Within GGA-PBEsol, the (0 0 1) facet of ruthenium palladium nickel germanide RuPd₂NiGe₂ (#137) (film thickness 12.7 Å) is found to have a DOS near E_F (about ±0.2 eV) of 0.967 states/eV per atom.

A (112̄0)-cut slab of strontium tin germanide SrSn₂Ge₂ (thickness: approx. 10 Å, indexing: ordered cell) was studied in r2SCAN meta-GGA, where its DOS near E_F (about ±0.2 eV) equals 0.476 states/eV per atom.